First-principles data

When the Sc–Ta complex (Sc_Hf–Ta_Hf) in baddeleyite-type HfO2 (ground-state configuration in each charge state) is calculated with hybrid DFT (HSE06) (remark: not checked against measurements), the lowest principal value of the elastic dipole (positive if it expands the crystal) (charge 0) is -6.8 eV, the middle principal value of the elastic dipole (positive if it expands the crystal) (charge 0) is -4.6 eV and the highest principal value of the elastic dipole (positive if it expands the crystal) (charge 0) is -4.3 eV.
We ran DD-r²SCAN + one-dimensional multiphonon theory with HSE06 coupling on interstitial H (H_i) in rutile TiO2 (P42/mnm) (net magnetization 0 μB (q = +1), 1 μB (q = 0)) (remark: depends on the cell's size; from an extrapolated curve; other routes probably dominate; such values missed their lab check badly, and real capture can be far faster) and found that its direct multiphonon capture cross-section at 300 K (electron capture at charge +1) is 8.1e-17 cm².
We ran rev-vdW-DF2 on SiHI2 on tetragonal MoSi2(112), Si-terminated, precovered with N(CH3)2 (4.0 nm⁻²) (simulation cell of 1.24 nm² in the surface plane) (remark: this method missed its lab check on clean surfaces; the surface itself rearranges) and found that its formation energy (against HI(g), SiH4(g) and H2(g)) is -1.46 eV.
We ran hybrid DFT (HSE06) on the Mg–Y complex (Mg_Al–Y_Al) in alpha-Al2O3 (R-3c) (charge 0, spin 1/2, about C1 symmetry, nucleus: Al with 6 O at 1.80 to 1.99 Å, 1.97 Å from the atom with the most spin) (remark: the isotropic part lacks core polarization) and found that its principal ²⁷Al hyperfine value (smallest in size) is -14.7 MHz, its principal ²⁷Al hyperfine value (middle in size) is -15.6 MHz and its principal ²⁷Al hyperfine value (largest in size) is -16.8 MHz.
When H2O2* decomposition to OOH* and H* on the (111) face of iridium carrying 3.1 acetylacetonate groups per square nanometer (1.61 nm² cell, acac: acetylacetonate) is calculated with harmonic transition-state theory on RPBE//rev-vdW-DF2 (remark: the layer has a lower arrangement that the search missed; the search may have missed a lower arrangement of the layer), the log10 of the forward rate constant in s⁻¹ (200 °C) is 1.3, the log10 of the forward rate constant in s⁻¹ (300 °C) is 3.0 and the log10 of the forward rate constant in s⁻¹ (400 °C) is 4.3.
When Co(tmeda)Cl2 adsorbed on Co/Si-terminated CoSi(100) precovered with 20.5 Co per nm² (1.56 nm² cell, tmeda: tetramethylethylenediamine) is calculated with optB88-vdW//rev-vdW-DF2 (remark: the same calculation in rev-vdW-DF2 missed its lab check on clean surfaces; an adsorbed state may be short-lived; it may split as it lands; the clean surface was searched harder than the layer; it binds differently on the clean surface), the change in adsorption energy from the clean surface (positive if weaker) is 0.39 eV.
When an In atom (with a share of the trapped electrons; neighbours O at 2.08, 2.12, 2.17, 2.26 and 2.28 Å; nearest metal In at 2.71 Å; 2.68 Å from the defect) at interstitial H (charge -1; as a hydroxyl; nearest metals In at 2.4 Å, Ga at 2.6 Å, In at 2.6 Å, In at 2.7 Å and In at 2.8 Å) in a-InGaO (In:Ga = 3:1) is calculated with r²SCAN ΔSCF (remark: not checked against measurements; a learned potential made the glass; it may ionize in a larger cell; metals trap two of the electrons, and in HSE06 such forms are almost never as stable as charge +1; without the cell's charged background, about 0.2 eV higher per unit of positive charge), the core-level In 3d binding-energy shift (relative to its element's mean in the defect-free film) is -0.73 eV.
When the elementary step CH3C(CH2)NH2* → CH2C(CH2)NH2* + H* on the Al/Cu-terminated η2-CuAl(001) surface, with cell axes ordered b < c < a is calculated with rev-vdW-DF2 (remark: not checked against measurements), the reaction energy (each species adsorbed separately) is 0.28 eV.
We ran r²SCAN+rVV10 on the band of the antisymmetric deformation of CH3 bonded to Al (2 modes per cell) at the reacting site after the step AlMe2* → AlMe* + Me* (earlier: AlMe3 monomer dissociates at its bond to Me) on bare amorphous InGaZnO4 (1.2 nm² cell) (remark: not checked against measurements; one small patch, and a learned potential made the glass; the product may have lower forms) and found that its infrared intensity (per cell, field normal to the surface) is 2.3 km/mol.
When an In atom (bonded to 5 O; to 6 O without the defect; 3.53 Å from the defect) at an O vacancy (charge +2; the missing O was bonded to 3 In and 1 Zn; nearest metals In at 2.0 Å, Zn at 2.2 Å, In at 2.4 Å, In at 2.5 Å and In at 3.5 Å) in a-InZnO (In:Zn = 1:1) is calculated with DFT (r2SCAN) (remark: such values missed their lab check, which had only other elements; a learned potential made the glass; the sign means little, as η is near 1), the quadrupole coupling C_Q of ¹¹⁵In is 186 MHz and the field-gradient asymmetry η is 0.93.
When a surface Mg atom (bonded to H and 5 O; level with the adsorbate-free surface's top heavy atom; one of 2 alike) beside intact adsorbed SiH3(NMe2) on bare MgO(100) (coverage 0.71 per nm²) is calculated with r²SCAN+rVV10, the bond length Mg-H is 2.01 Å, the shortest bond length Mg-O is 2.03 Å and the longest bond length Mg-O is 2.20 Å.
We ran LC-ωPBE-D3(BJ)/SMD//B3LYP-D4 with no outer waters on the aqueous conversion of [Zr(C4H4O5)(OH)2(H2O)2] (distorted pentagonal bipyramidal, singlet, ligand bound by 1 alcohol OH and 2 carboxyl O, protonated at coordinated alcohol O) to [Zr(C4H4O5)(OH)2(H2O)] (octahedral, singlet, ligand bound by 1 alcohol OH and 2 carboxyl O, protonated at coordinated alcohol O) (balanced by liquid water; ligand, in any protonation state: L-malate) (remark: not checked against measurements) and found that its standard Gibbs energy change at 25 °C is -5.2 kJ/mol.